First-principles data

compound & system & method & remark & energy barrier to polarisation reversal, ΔEb [meV per formula unit] \\
\hline
polar orthorhombic (Pca21) ZrO2 with Sc on 3.12% of the cation sites and Cl on 1.56% of the anion sites & stress-free, one quasi-random Zr31ScO63Cl cell, uniform polarization reversal with oxygen crossing the cation planes, through Pbcm & HSE06 on r2SCAN+rVV10 geometries & not checked against measurements & 145.7 \\